{"formula": "AlW4", "sg": "I4/m", "xc": "r²SCAN", "calculated band gap [eV]": 0.00}